{"formula": "Ba-substituted perovskite SrTiO₃ (3 Ba on Sr sites per 4 formula units)", "case": "lowest arrangement found, stress-free", "xc": "PBEsol", "remark": "not checked against measurements; a lower form of the perovskite cell exists", "energy relative to 0.25 perovskite SrTiO3 + 0.75 perovskite BaTiO3 [meV per formula unit]": 17.5}
{"formula": "perovskite superlattice with SrTiO₃ and BaTiO₃ layered parallel to the (001) plane", "case": "1 and 3 cation planes in turn, stress-free", "xc": "LDA", "remark": "not checked against measurements", "energy relative to 0.25 perovskite SrTiO3 + 0.75 perovskite BaTiO3 [meV per formula unit]": 9.2}